HSE06 gives a B–vacancy defect pair (BGa–VGa) in wurtzite GaN (P6_3mc) (charge 0, spin 3/2, about C1 symmetry, nucleus: Ga with 4 N at 1.93 to 1.99 Å, 1.99 Å from the atom with the most spin) a ⁶⁹Ga nuclear quadrupole coupling eQV_zz/h of 16.3 MHz, a nuclear quadrupole coupling asymmetry η of 0.46, a net unpaired spin inside the atomic Voronoi polyhedron of -0.007 electrons, a spin-up minus spin-down s occupation in the atom's PAW sphere of -0.006 electrons, a N_p↑ − N_p↓ in the atom's PAW sphere of -0.011 electrons and a N_d↑ − N_d↓ in the atom's PAW sphere of 0.007 electrons.
PBEsol on HSE06 geometries gives Ge on Ga's site next to a vacancy of Ga in β-Ga2O3 (C2/m) (charge -1, spin 1/2, on the Ga site with 4 O at a mean 1.84 Å and the Ga site with 4 O at a mean 1.84 Å, about Cs symmetry, nucleus: Ga with 6 O at 1.91 to 2.05 Å, 2.05 Å from the atom with the most spin, mean of 2 alike) (remark: this charge is never the stable one) a ⁶⁹Ga nuclear quadrupole coupling eQV_zz/h of 10.9 MHz and a net unpaired spin inside the atomic Voronoi polyhedron of -0.004 electrons.
HSE06 gives a vacancy of In next to a vacancy of O in InGaZnO4 (P2/m) (Ga and Zn ordered in rows, charge 0, spin 1/2, on the In site with 6 O at a mean 2.19 Å and the O site with 3 In and 1 Zn at a mean 2.12 Å, about Cs symmetry, nucleus: Ga with 5 O at 1.86 to 2.22 Å, 4.61 Å from the atom with the most spin, mean of 2 alike) a ⁶⁹Ga nuclear quadrupole coupling eQV_zz/h of -9.98 MHz, a nuclear quadrupole coupling asymmetry η of 0.25 and a net unpaired spin inside the atomic Voronoi polyhedron of 0.000 electrons.